1. Cs2KMnCl6 (I4/mmm): r2SCAN + spin-orbit coupling orbital moment of Mn for a-axis magnetisation 0.005 μB
2. Sr2Ag3AuZn4 (P-4m2): r²SCAN Vzz at the Au nucleus 19.6 ×10²¹ V/m², η of the EFG at Au 0.00
3. Ti5TaO12 (C2/m): r2SCAN+U shifted to the HSE06 gap α at 589 nm (direct transitions only) 7.6 per μm
4. WOF4 (I4), Ta substitutional on W (Ta_W), at the allowed chemical potentials that minimize its formation energy: r2SCAN+rVV10 with HSE06 band edges (remark: further charges may be stable) formation energy E_f of the defect with charge 0 for a Fermi level at the top of the valence band 2.52 eV, formation energy E_f of the defect with charge -1 for a Fermi level at the top of the valence band 5.12 eV
5. ordered GeTe0.8S0.2 (Imm2), n-type carriers: r2SCAN + spin-orbit coupling (remark: The undoped crystal's own electrons and holes change the coefficient by 10 μV/K or more up to 10¹⁹ per cm³ at 600 K and up to 10²⁰ at 900 K, and the second set's often at heavier doping and lower temperature too. Those values, of which some even have their sign reversed, hang on the gap, and on giving electrons and holes the same relaxation time. r2SCAN usually makes a gap too narrow) 600 K Seebeck coefficient when doped to 1e+18 carriers per cubic centimeter 71 μV/K
6. Co3Ni (P-6m2): r2SCAN + spin-orbit coupling anisotropy constant K 0.26 MJ/m³, MAE 0.017 meV per magnetic atom, μ₀H_K 0.38 T, hardness parameter κ 0.34, theoretical maximum energy product 393 kJ/m³
7. Sr2Mg2As3 (C2/m): r2SCAN + spin-orbit coupling (remark: The undoped crystal's own electrons and holes change the coefficient by 10 μV/K or more up to 10¹⁸ per cm³ at 600 K and up to 10¹⁹ at 900 K, and the second set's often at heavier doping and lower temperature too. Those values hang on the gap, and on giving electrons and holes the same relaxation time. r2SCAN usually makes a gap too narrow. HSE06 gives these bands a gap of 1.00 eV) Seebeck coefficient along the most conductive principal axis at 300 K without doping 338 μV/K, thermopower S at 300 K (undoped, direction of second-highest electrical conductivity) -803 μV/K
8. TbOsB4 (Pbam), Os-189 Mossbauer data: r²SCAN Os quadrupole interaction eQV_zz 5.06 mm/s, Vzz at the Os nucleus 7.10 ×10²¹ V/m², η of the EFG at Os 0.47
9. LaCo2Ge2 (I4/mmm): r2SCAN + spin-orbit coupling anisotropy constant K 0.44 MJ/m³, MAE 0.12 meV per magnetic atom
10. CaSnO3 (Cmcm), hole carriers: HSE06 + spin-orbit coupling 900 K Seebeck coefficient when doped to 1e+18 carriers per cubic centimeter 894 μV/K, 900 K Seebeck coefficient when doped to 1e+19 carriers per cubic centimeter 695 μV/K, 900 K Seebeck coefficient when doped to 1e+20 carriers per cubic centimeter 497 μV/K, 900 K Seebeck coefficient when doped to 1e+21 carriers per cubic centimeter 300 μV/K
11. SrLa2Rh (P6_3/mmc): r²SCAN ⟨V_Bader⟩(Sr) 48.8 Å^3, ⟨V_Bader⟩(La) 36.9 Å^3, ⟨V_Bader⟩(Rh) 32.9 Å^3
12. zinc-blende MnTe: r2SCAN+rVV10 root-mean-square displacement of Mn along one axis at 0 K 0.054 angstrom, root-mean-square displacement of Te along one axis at 0 K 0.045 angstrom
13. Ca2OsH6 (Fm-3m), calculated at 300 K: r²SCAN Cv-weighted anharmonic phonon linewidth as % of frequency 0.99
14. Mo/AlGaAs2 (110) stack: r2SCAN with HSE06 band edges (remark: this method failed a lab check: a barrier's change between two contacts on one III–V crystal; this method failed a lab check: a barrier's change between two nitrides or other such compounds on Si or Ge) Schottky barrier Φn 0.74 eV
15. Ba3Ru2IrO9 (R-3m), Ir-193 Mossbauer data: r²SCAN Mössbauer quadrupole splitting of iridium 3.14 mm/s, Vzz at the Ir nucleus 20.4 ×10²¹ V/m², η of the EFG at Ir 0.00
16. Y4Hf3O12 (P-1), Al substitutional on Hf (Al_Hf), Wyckoff position 2i (0.49, 0.99, 0.75), at the chemical potential limit that most favours the defect: r2SCAN with HSE06 band edges (remark: further charges may be stable) formation energy E_f of the defect with charge 0 for a Fermi level at the top of the valence band 2.43 eV, formation energy E_f of the defect with charge -1 for a Fermi level at the top of the valence band 3.75 eV
17. Sr3BN3 (P4/mmm), B vacancy (V_B): HSE (2-/3-) thermodynamic transition level below the conduction band edge 0.04 eV
18. Fe2(HPO3)3 (P63/m), at 600 K: r2SCAN+U κL,a 1.1 W/m-K, LTC along the b-axis 1.1 W/m-K, κph ∥ c 4.2 W/m-K
19. LaRhIrSb2 (P4/nmm), 193Ir Mössbauer spectrum: r²SCAN Mössbauer quadrupole splitting of iridium -0.75 mm/s, Vzz at the Ir nucleus -4.87 ×10²¹ V/m², η of the EFG at Ir 0.00
20. BaCuAs (P63/mmc), holes: r2SCAN + spin-orbit coupling (remark: The undoped crystal's own electrons and holes change the coefficient by 10 μV/K or more up to 10²⁰ per cm³ at 300 K, up to 10²⁰ at 600 K and up to 10²⁰ at 900 K, and the second set's often at heavier doping and lower temperature too. Those values, of which some even have their sign reversed, hang on the overlap, and on giving electrons and holes the same relaxation time. r2SCAN can close a real gap. HSE06 gives these bands a gap of 0.10 eV) 600 K Seebeck coefficient when doped to 1e+19 carriers per cubic centimeter 7 μV/K
21. CsBa2Nb3O10 (P4/mmm): r2SCAN + spin-orbit coupling Seebeck coefficient S (undoped, DOS scattering, 900 K) -1070 μV/K
22. Ni4RhPt4 (I4/mmm): r²SCAN η of the EFG at Ni 0.78
23. Sc2GeSe4 (Fd-3m), Ga on Ge's site: HSE (remark: further charges may be stable) (+/-) thermodynamic transition level above the valence band edge 0.80 eV, (+/-) thermodynamic transition level below the conduction band edge 0.45 eV
24. ordered TiMnIrGe0.5Si0.5 (P-4m2), Ir-193 Mossbauer data: r²SCAN Mössbauer quadrupole splitting of iridium -0.48 mm/s, Vzz at the Ir nucleus -2.89 ×10²¹ V/m², η of the EFG at Ir 0.74